bare Pt(111), reaction Ru(C6H6)(chd) → C12H13Ru* + H* (by C-H scission; Ru(C6H6)(chd) = (benzene)(1,3-cyclohexadiene)ruthenium), 1.07 nm² cell by RPBE//r2SCAN+rVV10 (remark: r2SCAN+rVV10 missed its lab check on barriers; its electronic state is in doubt; the saddle may be that of another motion) => transition-state energy (relative to the separated reactants) 1.27 eV
non-crystalline Al2O3 with 7.2 surface OH groups per square nanometer, reaction [C6H5N]H* + Hf(NMe2)4 → [C6H5N]Hf(NMe2)3* + HNMe2 (Hf(NMe2)4 = tetrakis(dimethylamido)hafnium) at a full inhibitor layer of aniline (bound by aniline + OH* → C6H6N* + H2O; 4.5 per nm²), in-plane cell area 1.11 nm² by rev-vdW-DF2//r2SCAN+rVV10 (remark: not checked against measurements; from a constrained structure, not a true saddle; one patch of a glass that a learned potential made; the slab has a lower form) => transition-state energy (relative to the separated reactants) 4.68 eV, activation barrier (from the adsorbed state) 5.30 eV
hydroxylated m-ZrO2(-111) with 4.5 × 10¹⁴ bridging OH/cm², reaction [C2H3O2]* + MoCl5 → Cl* + [C2H3O2]MoCl4* at a full inhibitor layer of acetic acid (bound by AcOH + OH* → C2H3O2* + H2O; 4.5 per nm²), less one molecule per cell,, in-plane cell area 1.33 nm² by rev-vdW-DF2//r2SCAN+rVV10 (remark: not checked against measurements; from a constrained structure, not a true saddle; the true top may be higher) => transition-state energy (relative to the separated reactants) -0.81 eV
bare Mo(110), reaction Si(OH)(OtBu)3 → Si(OH)(OtBu)2* + OtBu* (Si(OH)(OtBu)3 = tris(tert-butoxy)(hydroxy)silane), 1.12 nm² cell by RPBE//r2SCAN+rVV10 (remark: r2SCAN+rVV10 missed its lab check on barriers; crowded by its periodic images) => transition-state energy (relative to the separated reactants) 1.66 eV
clean (111) facet of Cu, reaction RuO4 → RuO4* (between the inhibitors) at a full inhibitor layer of butylphosphonic acid (bound by BuPO3H2 → PC4H10O3* + ½ H2; 5.4 per nm²), less one molecule per cell,, in-plane cell area 1.48 nm² by r2SCAN+rVV10 (remark: not checked against measurements; the inhibitors move aside, over an unknown barrier; the reference layer relaxed to a lower form; the top may be a constrained point on the way into the layer) => transition-state energy (relative to the separated reactants) -0.40 eV
amorphous silicon oxycarbide with 9% C and no H (modelled as Si42C10O64), reaction Si-O + H2O → Si-OH + H-O of one molecule with one Si-O bond, at one 1.67 Å bond picked for a low transition state, with the attacked Si bonded to 4 O, and the leaving O to 2 Si at an angle of 133° to the bond by PBE0-D3(BJ) on r2SCAN+rVV10 geometries (remark: barely checked against measurements; the glass is a bond-switching model; probably about 0.2 eV too low, to judge by coupled cluster on molecules) => transition-state energy (relative to the free gas and the empty glass) -0.12 eV
amorphous WO3 with 4.1 × 10¹⁴ OH/cm² (model of W native oxide), reaction [C2H3O2]* + HfCl4 → Cl* + [C2H3O2]HfCl3 at a full inhibitor layer of acetic acid (bound by AcOH + OH* → C2H3O2* + H2O; 3.4 per nm²), less one molecule per cell,, in-plane cell area 1.46 nm² by HSE06-D3(BJ)//r2SCAN+rVV10 (remark: not checked against measurements; from a constrained structure, not a true saddle; one patch of a glass that a learned potential made) => transition-state energy (relative to the separated reactants) -0.08 eV
disordered RuO2/Ru(0001) with 3.8 OH nm⁻², a stand-in for ruthenium's native oxide, reaction O-H* + RuO4 → O* and (RuO4·H)*, in-plane cell area 1.57 nm² by optB88-vdW//r2SCAN+rVV10 (remark: r2SCAN+rVV10 missed its lab check on barriers; its electronic state is in doubt; one patch of a glass that a learned potential made; other bonds change too) => transition-state energy (relative to the separated reactants) -0.89 eV
glassy Na2Si2O5, reaction Na-O + H2O → Na-OH + H-O of one molecule with one Na-O bond, attack at Na in 6-fold O coordination, breaking a typical 2.2 Å bond to O, which has 1 Si and 3 Na nearest neighbors and bond angles of 93°, 103° and 124° with that bond by r2SCAN+rVV10 (remark: barely checked against measurements; a learned potential made the glass; other bonds change too; probably about 0.2 eV too low, to judge by coupled cluster on molecules; the search is unsure in glasses with a metal; the attacked bond doesn't fully break) => transition-state energy (relative to the free gas and the empty glass) 0.24 eV
amorphous hydrogenated silicon carbonitride (a-SiCN:H) containing 39 at.% hydrogen (Si36N22C28H54 model), reaction Si-CH3 + NH3 → Si-NH2 + CH4 of one molecule with one Si-CH3 bond, a single 1.85 Å bond, picked for its low product energy, between the attacked Si (bound to 2 N, 2 C) and the leaving C (bound to 3 H, 1 Si, angles to the bond 108°, 110°, 114°) by r2SCAN on r2SCAN+rVV10 geometries (remark: barely checked against measurements; the glass is a bond-switching model; probably about 0.2 eV too low, to judge by coupled cluster on molecules) => transition-state energy (relative to the free gas and the empty glass) 3.66 eV, activation barrier (from the molecule's lowest state beside the bond) 3.76 eV
non-crystalline HfO2 with 6.7 surface OH groups per square nanometer, reaction O-H* + Ru(EtCp)2 → O-Ru(EtCp)* + EtCpH (Ru(EtCp)2 = bis(ethylcyclopentadienyl)ruthenium) at a full inhibitor layer of bis(dimethylamino)dimethylsilane (bound by SiMe2(NMe2)2 + H* → SiC4H12N* + C2H7N; 1.7 per nm²), in-plane cell area 1.19 nm² by ωB97M-V//r2SCAN+rVV10 (remark: not checked against measurements; a surface atom is drawn up, over an unknown barrier; an unconfirmed saddle; one patch of a glass that a learned potential made) => transition-state energy (relative to the separated reactants) 3.34 eV, activation barrier (from the adsorbed state) 4.27 eV, shift of the transition-state energy by the inhibitor (inhibited less uninhibited surface, each at its best site) 2.43 eV
glassy CaMgSi2O6, reaction Mg-O + H2O → Mg-OH + H-O of one molecule with one Mg-O bond, at one 2.01 Å bond picked as typical, with the attacked Mg bonded to 6 O, and the leaving O to 1 Si, 2 Mg and 1 Ca at angles of 100°, 110° and 126° to the bond by r2SCAN+rVV10 (remark: barely checked against measurements; a learned potential made the glass; other bonds change too; probably about 0.2 eV too low, to judge by coupled cluster on molecules; the search is unsure in glasses with a metal; the attacked bond doesn't fully break) => transition-state energy (relative to the free gas and the empty glass) 0.99 eV
clean (100) surface of TiN, reaction WF6 → WF6* (between the inhibitors) at a full inhibitor layer of aniline (bound by aniline → C6H6N* + ½ H2; 4.5 per nm²), less one molecule per cell,, in-plane cell area 1.78 nm² by optB88-vdW//r2SCAN+rVV10 (remark: not checked against measurements; the top may be a constrained point on the way into the layer) => transition-state energy (relative to the separated reactants) -0.59 eV
amorphous SiO2 with 4.1 OH per nm², reaction O-H* + MoCp2H2 → O-MoH(C5H5)2* + H2 (MoCp2H2 = bis(cyclopentadienyl)dihydridomolybdenum) at a full inhibitor layer of (dimethylamino)trimethylsilane (bound by SiMe3(NMe2) + H* → SiC3H9* + C2H7N; 2.8 per nm²), 1.45 nm² cell by ωB97M-V//r2SCAN+rVV10 (remark: not checked against measurements; from a constrained structure, not a true saddle; one patch of a glass that a learned potential made; the slab has a lower form) => transition-state energy (relative to the separated reactants) 3.00 eV, activation barrier (from the adsorbed state) 3.71 eV, shift of the transition-state energy by the inhibitor (inhibited less uninhibited surface, each at its best site) 2.79 eV
model native oxide of Cu: Cu2O(100), bridging OH coverage 5.6 per nm², reaction [C6H6N]* + HfCl4 → Cl* + [C6H6N]HfCl3 at a full inhibitor layer of aniline (bound by aniline + OH* → C6H6N* + H2O; 4.2 per nm²), in-plane cell area 1.43 nm² by r2SCAN+rVV10 (remark: not checked against measurements; from a constrained structure, not a true saddle) => transition-state energy (relative to the separated reactants) 0.87 eV, activation barrier (from the adsorbed state) 1.37 eV
a-Si3N4 with 4.3 NH2/nm² and 4.3 NH/nm², reaction N-H* + Ru(tmm)(CO)3 → N-Ru(CO)3(tmm·H)* (Ru(tmm)(CO)3 = tricarbonyl(trimethylenemethane)ruthenium) at a full inhibitor layer of trichloro(propyl)silane (bound by Si(nPr)Cl3 + H* → SiC3H7Cl2* + HCl; 2.6 per nm²), less one molecule per cell,, in-plane cell area 1.16 nm² by r2SCAN+rVV10 (remark: not checked against measurements; from a constrained structure, not a true saddle; its edge-sharing tetrahedra may be unusually reactive; one patch of a glass that a learned potential made; the slab has a lower form; the true top may be higher) => transition-state energy (relative to the separated reactants) 1.06 eV, activation barrier (from the adsorbed state) 1.58 eV, shift of the transition-state energy by the inhibitor (inhibited less uninhibited surface, each at its best site) 0.68 eV
glassy Si2N2O, reaction Si-O + H2O → Si-OH + H-O of one molecule with one Si-O bond, a single typical 1.64 Å bond between the attacked Si (bound to 1 O, 3 N) and the leaving O (bound to 2 Si, bond angle 114°) by r2SCAN on r2SCAN+rVV10 geometries (remark: barely checked against measurements; a learned potential made the glass; probably about 0.2 eV too low, to judge by coupled cluster on molecules; the attacked bond doesn't fully break) => transition-state energy (relative to the free gas and the empty glass) 2.27 eV
amorphous SiO2 (OH/Si = 1/6, modeled as Si36O75H6), reaction Si-OH + H2 → Si-H + H2O of one molecule with one Si-OH bond, at one Si–O–H site with a 118° angle, chosen for a low-energy product, scissile bond 1.6 Å, 4 O on the attacked Si, 1 H and 1 Si on the leaving O by r2SCAN+rVV10 (remark: barely checked against measurements; the glass is a bond-switching model; probably about 0.2 eV too low, to judge by coupled cluster on molecules; the highest of 2 saddles) => transition-state energy (relative to the free gas and the empty glass) 2.37 eV, activation barrier (from the molecule's lowest state beside the bond) 2.49 eV
amorphous MoO3 with 4.1 × 10¹⁴ OH/cm² (model of Mo native oxide), reaction O-H* + HfCp(OMe)3 → O-Hf(OMe)3* + CpH (HfCp(OMe)3 = (cyclopentadienyl)trimethoxohafnium), in-plane cell area 1.46 nm² by optB88-vdW//r2SCAN+rVV10 (remark: r2SCAN+rVV10 missed its lab check on barriers; one patch of a glass that a learned potential made) => transition-state energy (relative to the separated reactants) -1.18 eV
Si28B6P4O75 glass (a borophosphosilicate with Si, B and P in the atomic proportions 14:3:2), reaction P-O + NH3 → P-NH2 + H-O of one molecule with one P-O bond, at one 1.58 Å bond picked for a low transition state and for a low product, with the attacked P bonded to 4 O, and the leaving O to 1 P and 1 Si at an angle of 122° to the bond by r2SCAN+rVV10 (remark: barely checked against measurements; the glass is a bond-switching model; probably about 0.2 eV too low, to judge by coupled cluster on molecules) => transition-state energy (relative to the free gas and the empty glass) 0.96 eV
non-crystalline TiO2 with 4.1 surface OH groups per square nanometer, reaction O-H* + Ru(tmm)(CO)3 → O-Ru(CO)3(tmm·H)* (Ru(tmm)(CO)3 = tricarbonyl(trimethylenemethane)ruthenium) at a full inhibitor layer of bis(dimethylamino)dimethylsilane (bound by SiMe2(NMe2)2 + H* → SiC4H12N* + C2H7N; 2.0 per nm²), in-plane cell area 1.46 nm² by HSE06-D3(BJ)//r2SCAN+rVV10 (remark: not checked against measurements; an unconfirmed saddle; one patch of a glass that a learned potential made) => transition-state energy (relative to the separated reactants) 0.91 eV, activation barrier (from the adsorbed state) 1.58 eV, shift of the transition-state energy by the inhibitor (inhibited less uninhibited surface, each at its best site) 0.69 eV
wz-CoO(0001) with 5.7 bridging OH nm⁻², as a model of the native oxide on cobalt, reaction O-H* + HfCl4 → O-HfCl3* + HCl at a full inhibitor layer of butanethiol (bound by BuSH + OH* → C4H9S* + H2O; 5.7 per nm²), less one molecule per cell,, in-plane cell area 1.40 nm² by rev-vdW-DF2//r2SCAN+rVV10 (remark: not checked against measurements; from a constrained structure, not a true saddle; the top may be a constrained point on the way into the layer; this method nearly closes the oxide's gap) => transition-state energy (relative to the separated reactants) 0.36 eV, shift of the transition-state energy by the inhibitor (inhibited less uninhibited surface, each at its best site) 2.42 eV
organosilicate glass (SiCOH) with CH2 as a quarter of its bridges (modelled as Si32C16O48H32), reaction Si-O + NH3 → Si-NH2 + H-O of one molecule with one Si-O bond, at one 1.62 Å bond picked for a low transition state, with the attacked Si bonded to 4 O, and the leaving O to 2 Si at an angle of 162° to the bond by PBE0-D3(BJ) on r2SCAN+rVV10 geometries (remark: barely checked against measurements; the glass is a bond-switching model; probably about 0.2 eV too low, to judge by coupled cluster on molecules) => transition-state energy (relative to the free gas and the empty glass) 1.15 eV, activation barrier (from the molecule's lowest state beside the bond) 1.41 eV
non-crystalline SiOₓ of composition x = 1.5 (Si44O66 cell), reaction Si-O + H2O → Si-OH + H-O of one molecule with one Si-O bond, one site picked for a low-lying product, d(Si–O) = 1.63 Å, ∠Si–O–Si = 153°, attacked Si bound to 4 O, leaving O to 2 Si by r2SCAN on r2SCAN+rVV10 geometries (remark: barely checked against measurements; the glass is a bond-switching model; probably about 0.2 eV too low, to judge by coupled cluster on molecules) => transition-state energy (relative to the free gas and the empty glass) 1.06 eV, activation barrier (from the molecule's lowest state beside the bond) 1.51 eV
porous organosilicate glass (SiCOH) with a CH3:Si ratio of 2:3 (Si27C18O45H54 model), reaction Si-O + H2O → Si-OH + H-O of one molecule with one Si-O bond, lowest-lying among such bonds considered by PBE0-D3(BJ) on r2SCAN+rVV10 geometries (remark: barely checked against measurements; the glass is a bond-switching model; probably about 0.2 eV too low, to judge by coupled cluster on molecules) => transition-state energy (relative to the free gas and the empty glass) 1.05 eV
clean (110) facet of W, reaction [C2H3O2]* + HfCp2Me2 → Me* + [C2H3O2]Hf(C5H5)2Me* (HfCp2Me2 = bis(cyclopentadienyl)dimethylhafnium) at a full inhibitor layer of acetic acid (bound by AcOH → C2H3O2* + ½ H2; 7.4 per nm²), less one molecule per cell,, in-plane cell area 1.48 nm² by optB88-vdW//r2SCAN+rVV10 (remark: not checked against measurements; from a constrained structure, not a true saddle) => transition-state energy (relative to the separated reactants) 3.45 eV, activation barrier (from the adsorbed state) 4.06 eV
clean (0001) facet of Ru, reaction Hf(NO3)4 → Hf(NO3)4* (between the inhibitors) at a full inhibitor layer of (dimethylamino)trimethylsilane (bound by SiMe3(NMe2) → SiC5H14N* + ½ H2; 1.9 per nm²), in-plane cell area 1.57 nm² by optB88-vdW//r2SCAN+rVV10 (remark: not checked against measurements; the inhibitors move aside, over an unknown barrier; the top may be a constrained point on the way into the layer) => transition-state energy (relative to the separated reactants) -1.56 eV